DFT results

[r²SCAN] orthorhombic Ag2Zn5Al in No. 55, biaxially strained by +2% in the (010) plane: density of states within about 0.4 eV of the Fermi level = 0.281 states/eV per atom, mean in-plane stress, positive in tension = 2.383 GPa
[r²SCAN] orthorhombic FeSn2 (iron distannide) in No. 70, magnetic ordering: ferromagnetic: density of states within about 0.4 eV of the Fermi level = 0.473 states/eV per atom, spin polarisation near the Fermi level = -17.28 %, largest spin moment on one atom = 2.387 μB [measured: FeSn2 (tetragonal, I4/mcm): ordered moment 1.6 μB (for Fe, neutron diffraction)]
[HSE06+D3(BJ)] monoclinic ordered Zn0.25Hg0.75P2 in No. 12: density of states within about 0.4 eV of the Fermi level = 0.135 states/eV per atom
[GGA-PBEsol] Pd3In7 in Im-3m, +2.4% uniaxial strain along [001], other dimensions held (remark: doubtful): density of states within about 0.4 eV of the Fermi level = 0.295 states/eV per atom
[OFR2] monoclinic Hf5Te6Se2 in No. 12: density of states within about 0.4 eV of the Fermi level = 0.459 states/eV per atom
[LDA] tetragonal YLuZr6Cu4 in No. 107: density of states within about 0.4 eV of the Fermi level = 0.875 states/eV per atom
[GGA-PBEsol] monoclinic Nb4Co5Ni3 in No. 6: density of states within about 0.4 eV of the Fermi level = 1.422 states/eV per atom
[WC] rhombohedral LaCr4Se8 in No. 166, magnetic ordering: ferromagnetic: density of states within about 0.4 eV of the Fermi level = 0.404 states/eV per atom, spin polarisation near the Fermi level = 86.49 %, largest spin moment on one atom = 2.703 μB